* Cu2HgSiSe3S (space group Cm), (110) surface: HSE06, as a correction to r2SCAN (remark: about 0.3 eV more on a face of like energy; a learned potential puts a cut that couldn't be used 0.11 J/m² lower) electron affinity (EA) from the HSE06 hybrid functional 4.29 eV, ionization energy of the lowest-energy surface (HSE06) 5.37 eV
* Rb4SnO3 (space group Pbca): r2SCAN+rVV10 net magnetization 0.00 Bohr magnetons per atom
* Na3Mg2In3 (space group P-62m): r2SCAN+rVV10 E_f -0.15 eV/atom
* GdPtAl2 (space group Cmcm): r2SCAN (remark: the magnetic order is undecided) net magnetization 0.00 Bohr magnetons per atom
* La2CoGaO6 (space group Pmma): r2SCAN+rVV10 E_f -2.84 eV/atom
* Mg8Hg16Cd7GeS32 (space group I-42m): HSEsol net magnetization 0.00 Bohr magnetons per atom
* Fe3Al2Ge (space group P63/mmc): r2SCAN+rVV10 maximum on-site magnetic moment 2.30 μ_B, μ_0M 0.00 T, unsigned degree of spin polarisation at E_F 0.00 %, min(E_non-FM) − E_FM -52 meV per magnetic atom
* Ti2NbTl (space group Cmcm), (110) surface plane: r2SCAN (remark: on (110), with the saddle 0.65 eV below the gas) energy barrier for dissociating gaseous H2O on the surface (r²SCAN) 0.00 eV